Q: What does r2SCAN on r2SCAN+rVV10 geometries give for reacted PCl3 (split into ClP (on O and Ru) and 2 × Cl (on Ru)) on Ru(0001) slab with an ordered (2×2) overlayer of O adatoms in threefold hcp positions (¼ monolayer) (coverage 0.99 per nm²) (remark: other products may be lower)?
A: The WF after adsorption is 5.48 eV.

Task: estimate the r2SCAN on r2SCAN+rVV10 geometries result for intact adsorbed Br2 on Ir(111), with a quarter layer of O in fcc hollows (2×2) (coverage 0.98 per nm²) (remark: at best metastable, as a reacted form is lower).
Answer: WF after adsorption 6.02 eV

Q: What does r2SCAN on r2SCAN+rVV10 geometries give for intact adsorbed SiMe4 on pristine Rh(111) (coverage 1.01 per nm²)?
A: The WF after adsorption is 4.44 eV.

Task: estimate the r2SCAN on r2SCAN+rVV10 geometries result for intact adsorbed RuO4 on clean TiN(100) slab (coverage 0.86 per nm²) (remark: partly dissociated, with a bond stretched by over 18%).
Answer: WF after adsorption 4.51 eV

Task: estimate the r2SCAN on r2SCAN+rVV10 geometries result for intact adsorbed AlCl on pristine Cu(111) (coverage 1.14 per nm²).
Answer: WF after adsorption 5.09 eV

Q: What does r2SCAN on r2SCAN+rVV10 geometries give for reacted SiHMe3 (split into C2H6Si (on Ru), H (on Ru) and CH3 (on Ru)) on clean RuAl(110) slab (coverage 1.00 per nm²) (remark: other products may be lower)?
A: The WF after adsorption is 4.35 eV.

Task: estimate the r2SCAN on r2SCAN+rVV10 geometries result for intact adsorbed aniline on clean (001)-oriented C54 TiSi2 surface (coverage 0.64 per nm²) (remark: the thin slab distorts; the surface is metastable, as it has a lower form; a bond of the surface opens).
Answer: WF after adsorption 3.30 eV

Q: What does r2SCAN on r2SCAN+rVV10 geometries give for intact adsorbed HCOOH on pristine Mo(110) (coverage 0.89 per nm²)?
A: The WF after adsorption is 4.22 eV.

Task: estimate the r2SCAN on r2SCAN+rVV10 geometries result for intact adsorbed TiI4 on clean NiAl(110) slab (coverage 1.08 per nm²) (remark: at best metastable, as a reacted form is lower).
Answer: WF after adsorption 4.50 eV

Task: estimate the r2SCAN on r2SCAN+rVV10 geometries result for reacted PhSH (split into C6H5S (on Co) and H (on Co)) on pristine Co(0001) (coverage 1.19 per nm²) (remark: other products may be lower).
Answer: WF after adsorption 3.92 eV

Q: What does r2SCAN on r2SCAN+rVV10 geometries give for reacted Pt(MeCp)Me3 (split into C8H13Pt (on Si) and CH3 (on Si)) on clean NiSi(010) (Pnma setting, b the shortest axis) (coverage 0.89 per nm²) (remark: the thin slab distorts; the surface is metastable, as it has a lower form; other products may be lower)?
A: The WF after adsorption is 3.65 eV.

Q: What does r2SCAN on r2SCAN+rVV10 geometries give for intact adsorbed Hf(NMe2)4 on pristine W(110) (coverage 0.88 per nm²) (remark: at best metastable, as a reacted form is lower)?
A: The WF after adsorption is 3.20 eV.

Task: estimate the r2SCAN on r2SCAN+rVV10 geometries result for reacted AlMe2Cl (split into CH3AlCl (on Co and Si) and CH3 (on Si)) on clean Si-Co-Si trilayer-terminated CoSi2(111) (coverage 0.91 per nm²) (remark: other products may be lower).
Answer: WF after adsorption 4.76 eV

Q: What does r2SCAN on r2SCAN+rVV10 geometries give for the adsorbed product of the step SiMe3(NMe2) → SiMe3* + NMe2* on pristine Pt(111) (coverage 0.94 per nm²) (remark: the program warned about the relaxation's electronic state; the product may have lower forms)?
A: The WF after adsorption is 4.53 eV.